PBEsol on HSE06 geometries run on sapphire (aluminum oxide), point defect Fe_Al, charge -1, spin 2, about C1 symmetry, nucleus: Al with 6 O at 1.82 to 1.99 Å, 3.16 Å from the atom with the most spin finished: ²⁷Al nuclear quadrupole coupling constant (NQCC) = -3.15 MHz, Voronoi spin population of the atom = 0.004 electrons